r2SCAN+rVV10 predicts that CsTl3In2I6 (#12) has a mean energy of the filled indium 5s states measured from the valence band edge of -2.86 eV, an electron occupation of the 5p subshell per indium atom of 0.9, an electron occupation of the 5p subshell per iodine atom of 5.3 and a mean energy of the filled iodine 5p states measured from the valence band edge of -1.97 eV.

r²SCAN predicts that NdNi4Si (#65) (remark: 4f levels left out) has a calculated bandgap energy of 0.0 eV.

r²SCAN predicts that CsGdCoO3 (#63) has an average gadolinium spin moment with its induced spin polarisation included of 6.97 Bohr magnetons and an average cobalt spin moment with its induced spin polarisation included of 2.97 Bohr magnetons.

r2SCAN+rVV10 shifted to the HSE06 gap predicts that Tl2Cr2TeSe6 (C2/m) has a long-wavelength limit of the optical refractive index n_∞ of 3.89, an optical dielectric constant of 15.1, a refractive index at 589 nm of 4.33, a long-wavelength Δn of 0.376, a birefringence at 589 nm of 0.942 and a direct optical absorption onset E_onset at 1 μm⁻¹ of 0.93 eV.

r²SCAN gives recoil-free γ-ray resonance absorption by iridium-193 in GdIr2 (#227) an Ir Mössbauer isomer shift with respect to iridium metal of 1.08 mm/s.

r2SCAN+rVV10 predicts that Ca2SnI6 (P-31m) has an E_f of -1.4 eV/atom.

r²SCAN gives ScRhIn (Cmcm) an ε′(633 nm) of -1.8 and a dielectric loss factor ε″ at 633 nm wavelength of 19.

r²SCAN predicts that ZrVAs (#62) has an electron occupation of the 4p subshell per arsenic atom of 3.7 and a DOS-weighted average of E − E_F over occupied As 4p states of -4.61 eV.

r²SCAN predicts that Ca2SnO4 (Pbam) has an EFG V_zz (Ca) of -3.12 ×10²¹ V/m², a η_Q(Ca) of 0.58, an unsigned quadrupole coupling constant (QCC) of Ca of 3.08 MHz, a max. NQR freq. (Ca) of 0.636 MHz, an EFG V_zz (Sn) of -13.1 ×10²¹ V/m² and a η_Q(Sn) of 0.77.

r²SCAN predicts that La6InGa5 (#71) has an ε′(633 nm) of -2.4 and a dielectric loss factor ε″ at 633 nm wavelength of 24.

r²SCAN gives Y6As3P2S (C2/m) an average Bader charge of Y of 1.83 e, an average Bader charge of As of -1.86 e, an average Bader charge of P of -1.94 e and an average Bader charge of S of -1.54 e.

r2SCAN+rVV10 predicts that CsKNaSb (#164) has an electron occupation of the 5p subshell per cesium atom of 6.0, a mean energy of the filled cesium 5p states measured from the valence band edge of -9.67 eV, an electron occupation of the 3p subshell per potassium atom of 6.0, a mean energy of the filled potassium 3p states measured from the valence band edge of -14.63 eV, an electron occupation of the 5s subshell per antimony atom of 1.8 and a mean energy of the filled antimony 5s states measured from the valence band edge of -7.30 eV.